Simulation summary

Formula & Symmetry & System & Functional & Remark & Equilibrium E$_{a}$ for P-vacancy-assisted diffusion from the ground-state site, Mo-rich [eV] & Q (V_P mechanism, equilibrium, P-rich, from the most stable site) [eV] \\
\hline
MoP & P-6m2 & dissolved Bi, rich limits set by the pure elements or spontaneous vacancies, ignoring other compounds & r²SCAN & this method missed its lab check & 4.24 & 5.65 \\